DFT results

crystal  space group  theory  remark  formation energy [eV/atom]
Mg2AgPd3Zn2  Fmmm  SG4  -  -0.50
ordered PbS0.75Se0.25  P2_1/m  LDA  doubtful: it includes the strain energy of another functional's geometry  -0.57
MgSc5Cu6  Immm  r²SCAN  -  -0.25
RuCo2Ni3Al6  P2/m  GGA-PBEsol  -  -0.65
Ba2Zn6In  P-3m1  SCAN+rVV10  doubtful: it includes the strain energy of another functional's geometry  -0.21
ordered Sn0.6Ge0.4  R3m  vdW-DF2  doubtful: it includes the strain energy of another functional's geometry  0.11
Mg2YAu2  I4/mmm  PET-OMat-S (machine-learned potential)  -  -0.64
K2HfH6  P-62m  WC  doubtful: it includes the strain energy of another functional's geometry  -0.38
Nb5Pt4Cu  P4/mmm  HSE06  doubtful: it includes the strain energy of another functional's geometry  -0.58
Sc2Ru3Al  Cmmm  LDA  doubtful: it includes the strain energy of another functional's geometry  -0.54
Ti2Co3Ni4Al5  P4mm  rSCAN  doubtful: it includes the strain energy of another functional's geometry  -0.55
Zn2GaNO2  Cmc2_1  r²SCAN  -  -1.32